{"compound": "CaO4Zn3", "space_group": "Pm, no. 6", "method": "PBE", "electron band mass [m_e]": 0.22}
{"compound": "Mg2O6SnTi", "space_group": "P4/mmm, no. 123", "method": "PBE", "electron band mass [m_e]": 0.29}
{"compound": "K2LiSb", "space_group": "Cmcm", "method": "PBE+U", "electron band mass [m_e]": 0.16}
{"compound": "ScGa2In3N6", "space_group": "C2/m", "method": "PBEsol", "electron band mass [m_e]": 0.14}
{"compound": "half-Heusler NiSbSc", "method": "PBE", "remark": "doubtful: the gap is so narrow that the bands may be inverted", "electron band mass [m_e]": 0.82}
{"compound": "GeHfO3", "space_group": "I4/m, no. 87", "method": "PBE", "electron band mass [m_e]": 0.44}
{"compound": "Cu3In2O6Sc", "space_group": "C2/m, no. 12", "method": "PBEsol+U", "electron band mass [m_e]": 0.48}
{"compound": "In3GaAl2N6", "space_group": "Cm", "system": "+1.2% biaxial strain in the (001) plane", "method": "rev-vdW-DF2", "electron band mass [m_e]": 0.13}
{"compound": "ordered Ge0.5Si0.5O2", "space_group": "Imm2, no. 44", "system": "7.5 GPa", "method": "PBE", "electron band mass [m_e]": 0.60}
{"compound": "CdO2Pb", "space_group": "P21/m, no. 11", "method": "PBE+D3(BJ)", "electron band mass [m_e]": 0.38}
{"compound": "ordered Hf0.25Ti0.75O2", "space_group": "Cmmm, no. 65", "system": "ε_biax = -0.75% in the (010) plane", "method": "PBEsol", "remark": "doubtful", "electron band mass [m_e]": 0.98}
{"compound": "PX-phase lead titanate", "method": "MS2", "electron band mass [m_e]": 1.27}
{"compound": "ordered In0.25Al0.75P0.5As0.5", "space_group": "Pmm2, no. 25", "system": "uniaxial strain ε = -0.8% along [100]", "method": "PBE", "electron band mass [m_e]": 0.31}
{"compound": "kalsilite (AlKO4Si)", "space_group": "P63, no. 173", "method": "optB88-vdW", "electron band mass [m_e]": 0.49}
{"compound": "ScGaO3", "space_group": "R32", "system": "on the lattice of InGaO3", "method": "LDA", "electron band mass [m_e]": 0.41}
{"compound": "ClPZr", "space_group": "P-4m2, no. 115", "method": "PBEsol", "electron band mass [m_e]": 0.21}
{"compound": "Li4OS", "space_group": "P-43m", "method": "PBE", "electron band mass [m_e]": 0.44}
{"compound": "LaO9Ta3", "space_group": "C2/m, no. 12", "system": "under uniaxial strain of +2% in the [010] direction, other dimensions fixed", "method": "rev-vdW-DF2", "remark": "doubtful", "electron band mass [m_e]": 0.48}
{"compound": "ordered Cd0.25Hg0.25Zn0.5S", "space_group": "P3m1, no. 156", "method": "PBE", "electron band mass [m_e]": 0.10}
{"compound": "ordered Mg0.2Zn0.8O", "space_group": "R3m, no. 160", "method": "PBEsol", "electron band mass [m_e]": 0.17}
{"compound": "Al2GaN3", "space_group": "Cm, no. 8", "method": "PBE", "electron band mass [m_e]": 0.26}
{"compound": "Nb2S5", "space_group": "Pmmn, no. 59", "method": "r²SCAN", "electron band mass [m_e]": 0.78}
{"compound": "matlockite-type BaFCl", "space_group": "P4/nmm", "system": "at 3 GPa", "method": "PBEsol", "electron band mass [m_e]": 0.52}
{"compound": "SnSiO4", "space_group": "P21", "system": "+1% biaxial strain in the (001) plane", "method": "PBE", "electron band mass [m_e]": 0.63}
{"compound": "O5SnW", "space_group": "C2, no. 5", "method": "r²SCAN", "electron band mass [m_e]": 1.30}
{"compound": "ordered Sn0.5Ge0.5O2", "space_group": "P-421m, no. 113", "method": "LAK", "electron band mass [m_e]": 0.23}
{"compound": "3R-MoSSe", "space_group": "R3m", "system": "-1% biaxial strain in the (0001) plane", "method": "GLLB-SC", "electron band mass [m_e]": 0.54}
{"compound": "GeO6Si2", "space_group": "C2, no. 5", "method": "LDA", "electron band mass [m_e]": 0.51}
{"compound": "ordered In1.5Al0.5BN3", "space_group": "Cm, no. 8", "method": "r²SCAN", "electron band mass [m_e]": 0.23}
{"compound": "S4SnTi", "space_group": "P3m1, no. 156", "system": "under uniaxial strain of -2.25% in the [11-20] direction, other dimensions fixed", "method": "PBE+D3(BJ)", "remark": "doubtful: the gap is so narrow that the bands may be inverted", "electron band mass [m_e]": 0.66}
{"compound": "NaLiTaNbO6", "space_group": "R3", "method": "PBE", "electron band mass [m_e]": 1.20}
{"compound": "Si6GeC5", "space_group": "P31m", "system": "+1.5% uniaxial strain along [11-20]", "method": "PBE", "electron band mass [m_e]": 0.32}